Simulation summary

HSE06 predicts that AgAu3Hg4Se3S (P1) (remark: doubtful: it includes the strain energy of another functional's geometry) has a formation energy referenced to the P-1 phases of AgAu3Hg4S4 and AgAu3Hg4Se4 of 3.487 meV atom⁻¹.